First-principles data

| crystal | space group | system | functional | remark | result |
|---|---|---|---|---|---|
| organosilicate glass (SiCOH) with one methyl group to three Si (modelled as Si30C10O55H30) | - | reaction Si-O + H2O → Si-OH + H-O of one molecule with one Si-O bond, at one 1.64 Å bond picked for a low transition state, with the attacked Si bonded to 3 O and 1 C, and the leaving O to 2 Si at an angle of 124° to the bond | rev-vdW-DF2 on r²SCAN+rVV10 geometries | not checked against measurements; the glass is a bond-switching model | pre-reaction complex (PRC) formation energy from the free gas molecule and the empty glass host -0.45 eV |
| non-crystalline CaMgSi2O6 | - | reaction Si-O + H2O → Si-OH + H-O of one molecule with one Si-O bond, at one 1.7 Å bond picked for a low transition state, with the attacked Si bonded to 5 O, and the leaving O to 2 Si at an angle of 126° to the bond | r²SCAN+rVV10 | barely checked against measurements; a learned potential made the glass; other bonds change too; probably about 0.2 eV too low, to judge by coupled cluster on molecules; the search is unsure in glasses with a metal; includes the molecule's move from another atom, where it may react more easily | reaction barrier measured from the molecule's most stable state beside the bond 0.39 eV |
| one H atom captured in an O vacancy in a-InGaZnO_x (In:Ga:Zn = 4:1:1) | - | charge +1, with H bonded to Ga at 1.59 Å, In at 2.40 Å, and 2.50 Å from the nearest O | r2SCAN meta-GGA | a learned potential made the glass; this method's wavenumbers just missed their lab check | highest H vibrational frequency in the harmonic approximation 1786 1/cm; QTAIM charge of H -0.46 e |
| IrAl(110) slab with Al/Ir termination and a NO adsorbate layer | - | 1.02 nm² cell | r²SCAN+rVV10//rev-vdW-DF2 | not checked against measurements | mean adsorption energy per adsorbate at 9.8 per nm² (negative values mean binding) -1.55 eV |
| monoclinic HfO2 | P21/c, monoclinic | interstitial titanium atom (Ti_i), charge +2 | r2SCAN meta-GGA | such values missed their lab check, which had only other elements; the ground state's spin is unsure; the frozen core may make Hf's shifts 10 to 20% too large | initial-state Hf 4f BE shift vs. the perfect crystal (avg. of 2 atoms, 2.5 Å from defect center) 0.06 eV; initial-state Hf 4f BE shift vs. the perfect crystal (avg. of 2 atoms, 3.0 Å from defect center) 0.60 eV; initial-state Hf 4f BE shift vs. the perfect crystal (avg. of 2 atoms, 3.3 Å from defect center) 0.34 eV |
| *CH3C(CH2)CHC(CH3)CH2O + *O → *CH3C(CH)CHC(CH3)CH2O + *OH on Ru(0001) | - | - | RPBE//rev-vdW-DF2 | not checked against measurements | ΔE_r (each adsorbed species calculated separately) 0.13 eV |
| one Sb atom on free-standing monolayer 1H-WSe2 with two neighbouring empty Se columns | - | where it lands | r²SCAN+rVV10 | this method missed its lab check | atom–sheet distance, measured from the sheet's mid-plane 2.14 Å |
| uncovered (0001) surface of beta-phase Si3N4 | - | etch step SF4(g) → 3 F (each on 1 Si) + SF (on 1 N), with the surface's Si-N parted (SF4 breaking its S-F bond), 1.50 nm² cell | r²SCAN+rVV10 | the surface is metastable, as it has a lower form | ZPE correction to the reaction energy (separated reactants → product) 0.05 eV |
| OH⁻ pathway for Si–O cleavage of the SiO_xN_y model cluster SiF3-OSi(NH2)3 in water | - | 3 further explicit waters, etchant at 1 mol/L, associative path | ωB97M-V/C-PCM//B3LYP-D4 | this method missed its lab check | ΔG‡ at 25 °C (maximum rise in G from the reactants or any prior minimum) 61.7 kJ/mol; log₁₀(k_TST/s⁻¹) per bond (25 °C, [etchant] = 1 M) 2.0 |
| unsupported (001) nanosheet comprising 6 cationic layers of m-Hf0.5Zr0.5O2 (P21/c) | - | Hf and Zr in alternate planes, with 1 × (3 O replaced by 2 N) on each face per 27 Å² cell | r²SCAN+rVV10 | not checked against measurements | mean cation–anion bond length in cation layer 1 (numbered from the higher-vacuum-level side) 2.083 Å; mean cation–anion bond length in cation layer 2 (numbered from the higher-vacuum-level side) 2.110 Å; mean cation–anion bond length in cation layer 3 (numbered from the higher-vacuum-level side) 2.137 Å; mean cation–anion bond length in cation layer 4 (numbered from the higher-vacuum-level side) 2.140 Å; mean cation–anion bond length in cation layer 5 (numbered from the higher-vacuum-level side) 2.129 Å; mean cation–anion bond length in cation layer 6 (numbered from the higher-vacuum-level side) 2.094 Å |
| a shorted capacitor of polar (Pca21) Hf0.5Zr0.5O2 (001) between Nb(110) electrodes | - | 8 cation planes thick, ordered alloy, bcc Nb strained to fit the film, abrupt single-domain model, polarization counted from cubic fluorite | PBEsol on r²SCAN+rVV10 geometries | the same calculation in HSE06 missed its lab check | Φ_n (P pointing away from the interface) 0.93 eV; electron barrier height for polarization directed toward the interface 0.74 eV; hole Schottky barrier height with polarization pointing away from the interface 3.13 eV; φ_Bp at the interface where P points from the film into the electrode 3.32 eV |
| Si | - | substitutional gold (Au_Si), charge 0, spin 1/2, about C1 symmetry, nucleus: Si with 3 Si at 2.30 to 2.39 Å and 1 Au at 2.41 Å, 3.82 Å from the atom with the most spin | r²SCAN on HSE06 geometries | not the lowest state that a search found; the ground state is unsure | spin-up minus spin-down electron count in the atom's Voronoi cell -0.056 electrons |
| an O vacancy near the interface of amorphous Al2O3 on amorphous InGaZnO4 | - | 2.0 Å into the amorphous Al2O3 from interface 2, total charge +2, reaction: H in the O vacancy + H on a nearby anion → the vacancy + H2 | r2SCAN meta-GGA | one path at one site in one model; may include a change elsewhere in the stack; an end point may not be fully relaxed; not checked against measurements | reverse energy barrier 0.75 eV |
| trigonal LiNbO3 | - | aluminum at the niobium position (Al_Nb), in the growth that favours it most, with chemical potentials relative to the elements of -6.7 eV for Al and -7.72 eV for Nb | r²SCAN with HSE06 band edges | not checked against measurements | defect formation energy at the valence band maximum (q = +4) -1.23 eV; defect formation energy at the valence band maximum (q = +3) -0.21 eV; defect formation energy at the valence band maximum (q = +1) 1.98 eV; defect formation energy at the valence band maximum (q = -1) 5.27 eV; defect formation energy at the valence band maximum (q = -2) 6.72 eV; E_form (E_F at midgap) 1.69 eV |
| CSi | P63mc, hexagonal | 1/3[2-1-10](0001) slip, 4H polytype, in the shuffle set, under 3% tensile strain along the plane's normal, counting the work against that constant stress | r2SCAN meta-GGA | not checked against measurements | unstable SFE with both in-plane and out-of-plane relaxation 3857 mJ/m²; normalized displacement at the GSFE curve maximum, with sideways relaxation also allowed 0.5 |
| C dangling bond (backed by three Si) with added SH near the interface of SiO2 on the polar faces of 4H-SiC | - | 0.9 Å into the 4H-SiC from interface 2, the C face, (000-1), of 4H-SiC against SiO2 | HSE06 hybrid DFT | one site in one model; the site was built around H, so may be tight; a lower structure may be missing; not checked against measurements | passivation reaction energy (negative if exothermic) exchanging atoms with orthorhombic S8 and H2 molecules (Fermi level at mid-gap of 4H-SiC) -0.33 eV; passivation reaction energy (negative if exothermic) from H2S, releasing 1/2 H2 (Fermi level at mid-gap of 4H-SiC) 0.10 eV |